Computed values

Hf₂Nb₃C₂N₃ (Imm2, No. 44); PBE; DOS within ~0.2 eV of E_F 0.416 states/eV per atom